A15 Nb₃Pt, point defect Al(Nb), 1 out of 24; r²SCAN; unit-cell parameter a 5.163 Å; avg. dopant–NN distance (14 neighbors) 2.988 Å; atomic volume change ΔΩ/Ω0 -0.468 %
Sn₃As₂Se₆ (space group P-3, trigonal); HSE06; calculated width of the largest electronic gap close to EF 0.344 eV; calculated energy gap between occupied and unoccupied states 0.344 eV
TaRuRhGa (space group I-4m2, tetragonal), (100) slab, thickness t = 4.1 Å; AM05 (remark: doubtful: it includes the strain energy of another functional's geometry); surface energy 2.56 J/m^2
orthorhombic perovskite YScO₃, (001) slab, thickness t = 5.4 Å; r2SCAN+D3(BJ); CBM depth below vacuum 2.19 eV
CoAgAl₂ (space group P-3m1, trigonal); EAM (force field) (remark: doubtful: it relaxed to a cell whose proportions differ from the given one's by over 8%; without LO-TO splitting); highest phonon wavenumber at q = 0 (without LO–TO splitting) 287 cm-1
Sr₃Fe₂SnO₉ (space group P-3m1, trigonal); r²SCAN; unit-cell parameter a 5.530 Å; lattice parameter c 6.779 Å; density 5.895 g cm⁻³; average nearest-neighbor distance ⟨dNN⟩ 2.085 Å; mean nearest-neighbour (NN) distance of strontium for a coordination number of 12 2.766 Å
CuNO3 (space group R-3c), P substituting for N, 1 in 8; MACE-MPA-0 (machine-learned potential); substitution energy -4.91 eV
PdCu₈ (space group I4/mmm, tetragonal), (100) slab, thickness t = 3.8 Å; HSE06; density of electronic states g(E) within roughly 0.2 eV on either side of the Fermi level 0.260 states/eV per atom
GaAlSb2 (space group C222), neutral Al vacancy (site 1 of 2), 24-atom cell; r²SCAN; average displacement of first-nearest-neighbor atoms away from the defect site -0.175 Å; maximum host-atom displacement 0.193 Å
BaCu₂Al (space group R-3m, rhombohedral); PBEsol; unit-cell parameter a 4.276 Å; lattice parameter c 16.86 Å; density 5.440 g cm⁻³; average nearest-neighbor distance ⟨dNN⟩ 2.646 Å; shortest interatomic contact 2.488 Å
Sc₃RhCo₂ (space group P4/mmm, tetragonal); PBEsol (remark: doubtful); density of electronic states g(E) within roughly 0.2 eV on either side of the Fermi level 0.413 states/eV per atom
Nb₂Mo₂CN₃ (space group P2/m, monoclinic); r²SCAN; unit-cell parameter a 5.102 Å; length of lattice vector b 2.946 Å; lattice parameter c 5.519 Å
YAgCuIn (space group F-43m, cubic), (110) slab, thickness t = 7.1 Å; mTASK; WF 3.35 eV
Sc₂GeTe (space group R3m, rhombohedral), (11-20) slab, thickness t = 4.0 Å; HSE06; ionisation energy 4.21 eV
ordered CdTe₀.₅Se₀.₅ (space group P-4m2, tetragonal); LDA; directionally averaged hole effective mass (harmonic mean) 0.105 m_0; highest Γ-point phonon frequency of the simulation cell 181.2 cm-1
In₄Ga₂P₃As₃ (space group P-4m2, tetragonal), point defect V(In)× (site 2 of 2), 24-atom cell, μi = μi(pure element); PET-OMat-S+D3(BJ) (machine-learned potential); formation energy E_f 3.01 eV
TiNbAlN (space group P-6m2, hexagonal), point defect Tiᵢ×, 32-atom supercell; HSE06; density of electronic states g(E) within roughly 0.4 eV on either side of the Fermi level 0.383 states/eV per atom
V₄Co₄SiGe₃ (space group P-43m, cubic); SCAN; electron band mass 0.43 m_0
Ba₂CaRuO₆ (space group I4/m, tetragonal), point defect V(O)× (site 1 of 2), 30-atom supercell; PBEsol (remark: not the ground state); density of electronic states g(E) within roughly 0.4 eV on either side of the Fermi level 0.319 states/eV per atom; spin polarization near the Fermi level 76.87 %; total magnetization of the cell 7.988 μB; largest atomic spin magnetic moment 1.417 μB
ordered GeS₀.₂₅Te₀.₇₅ (space group Cm, monoclinic), point defect V(S)× (site 1 of 2), 32-atom supercell; r²SCAN; calculated width of the largest electronic gap close to EF 0.456 eV; calculated energy gap between occupied and unoccupied states 0.456 eV
rhombohedral BiAlO₃ (space group R3c, rhombohedral), point defect Te(Al), 1 out of 8; r2SCAN+rVV10; total magnetization of the cell 1 μB; largest atomic spin magnetic moment 0.175 μB
ZrPdSn (space group P6₃/mmc, hexagonal), point defect V(Pd)×, 36-atom supercell; HSE03; density of electronic states g(E) within roughly 0.4 eV on either side of the Fermi level 0.546 states/eV per atom
Na₂PtSe₂ (space group Cmc2₁, orthorhombic), (100) slab, thickness t = 5.6 Å; PBEsol; surface energy 1.01 J/m^2
HfCoAl (space group P-62m), (10-10) surface, 17.7 Å film; LDA; WF 3.77 eV